Calculated properties

PBEsol on HSE06 geometries gives a silver-on-hafnium substitution in monoclinic HfO2 (charge +2, spin 1/2, about C1 symmetry) a net spin on all the Ag atoms of 0.00 electrons, a net spin on all the Hf atoms of -0.03 electrons and a net spin on all the O atoms of 1.03 electrons.